r2SCAN+rVV10 gives the (010) facet of Al1 N1 O1 Zn1 in Pmc2_1 a semilocal electron affinity of 3.73 eV and a semilocal ionisation energy of 6.19 eV.

the study of a defect (r2SCAN, against HSE06's band edges) predicts that a N_i center in Cu1 Ga1 O1 S1 in P2_1/c has a defect's formation energy in mid-gap, under the growth that favours it of 3.86 eV and an interstitial's formation energy in mid-gap, from its element of 2.83 eV.